First-principles data

An In atom (bonded to 6 O; 3.73 Å from the defect) at an O vacancy (charge 0; the missing O was bonded to 4 In; nearest metals In at 1.8 Å, In at 2.0 Å, In at 2.6 Å, In at 3.0 Å and In at 3.7 Å) in glassy In2O3 was studied in r2SCAN meta-GGA (remark: not checked against measurements; a learned potential made the glass; it may ionize in a larger cell; with the core hole its sign may differ), where its ΔEB(In 1s, initial state) with respect to the pristine-film In average equals -0.12 eV and its In 1s BE shift (initial state only, same atom, defective minus pristine) equals -0.13 eV. an isolated pair of neutral Hf and Ir atoms (lowest electronic state found, spin-unrestricted) was studied in scalar-relativistic r²SCAN, where its expectation value of S² at a separation of 1.6 Å equals 0.76, its expectation value of S² at a separation of 1.8 Å equals 0.76 and its expectation value of S² at a separation of 2 Å equals 0.77. the gas-phase dissociative ionization e⁻ + Ga(OMe)2 → Ga(OMe) + OCH3⁺ (rearranged) + 2 e⁻ was studied in ωB97M-V//ωB97X-D3(BJ) (remark: not checked against measurements), where its thermodynamic energy threshold E_thr at 0 K equals 8.56 eV. Within rev-vdW-DF2, an ordered monolayer of the alkene C6H12 (Si-H* + R-CH=CH2 → Si-CH2CH2R*, R = butyl) on 2×1 reconstruction of Si(100) with one H at each end of every dimer (3.38 molecules per nm², 2 per cell) (remark: this kind of calculation missed its lab check; such tilts were far too large) is found to have an average tilt of the tails away from the perpendicular to the surface of 60 deg.